DFT results

We ran DFT-HSE06 on K3NaMoWO8 in #156 and found that its lattice constant a is 6.094 Å, its lattice constant c is 7.682 Å, its density is 3.684 g/cm³, its mean distance to the nearest neighbour is 2.004 Å, its shortest distance from Mo to its first shell of neighbours is 1.743 Å and its longest distance from Mo to its first shell of neighbours is 1.761 Å.